tetragonal Sr₃PbF₈ [I4/mmm]
functional: DFT (r2SCAN)
phonon free energy Fph(50 K): 37 meV/atom
phonon free energy Fph(100 K): 34 meV/atom
phonon free energy Fph(200 K): 19 meV/atom
phonon free energy Fph(298 K): -7 meV/atom
phonon free energy Fph(600 K): -127 meV/atom
phonon free energy Fph(1000 K): -346 meV/atom